First-principles data

DFT (r2SCAN) predicts that the (130) W2ZrN4 surface (No. 58) has a surface energy of 2.4 J/m^2.

DFT (r2SCAN) predicts that the (100) Pd4CaAs2 surface (No. 136) has a surface energy of 1.1 J/m^2.

DFT (r2SCAN) predicts that the (20-21) Co3Mn3Ge2P surface (No. 189) has a surface energy of 1.5 J/m^2.

DFT (r2SCAN) predicts that the (311) Sc2MgO4 surface (No. 227) has a surface energy of 1.6 J/m^2.

r2SCAN+rVV10 gives the (0001) surface of GeSbTe (P-3m1) a surface energy of 0.2 J/m^2.

DFT (r2SCAN) gives the (102) stannite ZnCu2SiTe4 surface (No. 121) a surface energy of 0.4 J/m^2.

DFT (r2SCAN) gives the (112) NbZr2GaO8 surface (No. 121) a surface energy of 1.1 J/m^2.

DFT (r2SCAN) gives the (10-10) surface of CoSn (P6/mmm) a surface energy of 1.1 J/m^2.

r2SCAN+rVV10 gives the (01-12) SnNa2GeBr6 surface (No. 146) a surface energy of 0.2 J/m^2.

DFT-PBEsol predicts that the (110) surface of LiMg6N4 (P-43m) (remark: perhaps lowered by a distortion) has a surface energy of 0.2 J/m^2.

DFT (r2SCAN) predicts that the (10-1) Y2LiS3 surface (No. 12) has a surface energy of 0.6 J/m^2.

r2SCAN+rVV10 gives the (0001) HfGe2N4 surface (No. 164) a surface energy of 0.3 J/m^2.

DFT (r2SCAN) predicts that the (11-21) Sn2Rh3Ge surface (No. 174) has a surface energy of 1.4 J/m^2.

DFT (r2SCAN) gives the (100) Nb7Ti4Zr7TlCs4O42 surface (No. 1) a surface energy of 0.3 J/m^2.

r2SCAN+U predicts that the (001) Rh2AlFe2LiO8 surface (No. 96) has a surface energy of 1.6 J/m^2.

DFT (r2SCAN) predicts that the (001) TaCuAg2Te4 surface (No. 111) has a surface energy of 0.3 J/m^2.